Simulation summary

As measured, unstrained Au1 Rb1 (CsCl type, Pm-3m) has a density of 6.78 g/cm³. Calculations on Au1 Rb1 (Pm3̄m) (-4.5% biaxial strain in the (001) plane) with DFT-PBEsol yield a calculated density of 7.520 g/cm³, a mean NN distance of 3.441 angstrom, a distance from rubidium to the closest atom in its first coordination shell of 3.441 angstrom, a maximum distance from Rb to its first-shell neighbors of 3.441 angstrom and a lattice strain perpendicular to the (001) planes of 4.840 %.